DFT results

InLu₃C (space group Pm3̄m, #221), under biaxial strain of +1.6% in the (110) plane / PET-OMat-S (machine-learned potential) / elastic strain energy 6.874 meV/atom / ⟨σ∥⟩ (tension positive) 3.064 GPa
GaNa₄Cl₅ (space group C2/m, #12), under biaxial strain of -1% in the (001) plane / SevenNet-l3i5 (machine-learned potential) / elastic strain energy 0.677 meV/atom / ⟨σ∥⟩ (tension positive) -0.451 GPa